Simulation summary

[PBE+D3(BJ)] ZrSeTe (space group P-3m1, No. 164), 2D slab, 3L: near-Fermi-level density of states (DOS, window half-width ≈ 0.2 eV) = 0.251 states/eV per atom
[DFT (PBE)] FeNiTe2 (space group P-3m1, No. 164), (11-20) slab, thickness t = 5.8 Å (remark: doubtful): near-Fermi-level density of states (DOS, window half-width ≈ 0.2 eV) = 1.163 states/eV per atom
[optB88-vdW] NdRh2Si2 (space group I4/mmm, No. 139), (100) slab, thickness t = 8.1 Å (remark: doubtful): near-Fermi-level density of states (DOS, window half-width ≈ 0.2 eV) = 0.622 states/eV per atom
[DFT (r2SCAN)] WPt3 (space group I4/mmm, No. 139): near-Fermi-level density of states (DOS, window half-width ≈ 0.2 eV) = 0.647 states/eV per atom, ⟨vF⟩ = 4.506 10⁵ m/s
[DFT (PBEsol)] Y2C electride, (11-20) slab, thickness t = 8.9 Å: near-Fermi-level density of states (DOS, window half-width ≈ 0.2 eV) = 0.985 states/eV per atom
[DFT-LDA] TaW6 (space group C2/m, No. 12), (001) slab, thickness t = 7.0 Å: near-Fermi-level density of states (DOS, window half-width ≈ 0.2 eV) = 0.788 states/eV per atom
[DFT (PBEsol)] Fe2P-type Pd2Ge, (10-10) slab, thickness t = 17.4 Å: near-Fermi-level density of states (DOS, window half-width ≈ 0.2 eV) = 0.270 states/eV per atom
[DFT (PBEsol)] CuSn4 (space group Ccce, No. 68): near-Fermi-level density of states (DOS, window half-width ≈ 0.2 eV) = 0.429 states/eV per atom
[DFT (PBE)] Fe2O3 (space group R-3c, No. 167), (0001) slab, thickness t = 8.8 Å: near-Fermi-level density of states (DOS, window half-width ≈ 0.2 eV) = 0.765 states/eV per atom, degree of spin polarisation around EF = -94.10 %, largest atomic spin magnetic moment = 3.448 μB
[DFT (PBE)] HfZr2N3 (space group I4/mmm), (110) surface, 4.5 Å film: near-Fermi-level density of states (DOS, window half-width ≈ 0.2 eV) = 0.398 states/eV per atom
[DFT (PBE)] C54 TiGe2: near-Fermi-level density of states (DOS, window half-width ≈ 0.2 eV) = 0.356 states/eV per atom
[DFT (r2SCAN)] ordered Ta0.5Nb0.5C (space group P4/mmm, No. 123), (110) slab, thickness t = 6.7 Å: near-Fermi-level density of states (DOS, window half-width ≈ 0.2 eV) = 0.346 states/eV per atom